{"compound": "tetragonal Sc2VGaN", "space_group": "P4/mmm", "method": "r²SCAN", "plasma frequency [eV]": 2.51, "rms Fermi velocity [×10⁵ m/s]": 2.81, "resistivity times mean free path [×10⁻¹⁶ Ω m²]": 23.5, "lowest plasma frequency [eV]": 2.38, "highest plasma frequency [eV]": 2.56, "resistivity times mean free path along best axis [×10⁻¹⁶ Ω m²]": 23.4}
{"compound": "orthorhombic Mn3Pd4Cu", "space_group": "Fmmm", "method": "r²SCAN", "plasma frequency [eV]": 3.76, "rms Fermi velocity [×10⁵ m/s]": 5.82, "resistivity times mean free path [×10⁻¹⁶ Ω m²]": 21.6, "lowest plasma frequency [eV]": 3.63, "highest plasma frequency [eV]": 3.99, "resistivity times mean free path along best axis [×10⁻¹⁶ Ω m²]": 20.1}
{"compound": "Hf3NbFe8", "space_group": "R3m", "method": "r²SCAN", "plasma frequency [eV]": 3.36, "rms Fermi velocity [×10⁵ m/s]": 3.34, "resistivity times mean free path [×10⁻¹⁶ Ω m²]": 15.3, "lowest plasma frequency [eV]": 3.23, "highest plasma frequency [eV]": 3.43, "resistivity times mean free path along best axis [×10⁻¹⁶ Ω m²]": 14.8}
{"compound": "YMg14Fe", "space_group": "Amm2", "method": "r²SCAN", "plasma frequency [eV]": 3.89, "rms Fermi velocity [×10⁵ m/s]": 5.20, "resistivity times mean free path [×10⁻¹⁶ Ω m²]": 18.9, "lowest plasma frequency [eV]": 2.71, "highest plasma frequency [eV]": 4.48, "resistivity times mean free path along best axis [×10⁻¹⁶ Ω m²]": 15.1}
{"compound": "monoclinic La4Mg3Ir2", "space_group": "P2/m", "method": "r²SCAN", "plasma frequency [eV]": 2.74, "rms Fermi velocity [×10⁵ m/s]": 3.56, "resistivity times mean free path [×10⁻¹⁶ Ω m²]": 24.3, "lowest plasma frequency [eV]": 2.04, "highest plasma frequency [eV]": 3.25, "resistivity times mean free path along best axis [×10⁻¹⁶ Ω m²]": 17.1}
{"compound": "tetragonal CuAu6Ge", "space_group": "I4/mmm", "method": "r²SCAN", "plasma frequency [eV]": 6.23, "rms Fermi velocity [×10⁵ m/s]": 9.02, "resistivity times mean free path [×10⁻¹⁶ Ω m²]": 12.3, "lowest plasma frequency [eV]": 5.39, "highest plasma frequency [eV]": 6.61, "resistivity times mean free path along best axis [×10⁻¹⁶ Ω m²]": 11.1}
{"compound": "tetragonal Ca2IrPd3Sn4", "space_group": "P-4m2", "method": "r²SCAN", "plasma frequency [eV]": 4.44, "rms Fermi velocity [×10⁵ m/s]": 6.35, "resistivity times mean free path [×10⁻¹⁶ Ω m²]": 16.6, "lowest plasma frequency [eV]": 1.77, "highest plasma frequency [eV]": 5.29, "resistivity times mean free path along best axis [×10⁻¹⁶ Ω m²]": 11.6}
{"compound": "orthorhombic CrIr5", "space_group": "Cmmm", "method": "r²SCAN", "plasma frequency [eV]": 7.27, "rms Fermi velocity [×10⁵ m/s]": 6.21, "resistivity times mean free path [×10⁻¹⁶ Ω m²]": 6.22, "lowest plasma frequency [eV]": 6.41, "highest plasma frequency [eV]": 7.70, "resistivity times mean free path along best axis [×10⁻¹⁶ Ω m²]": 5.61}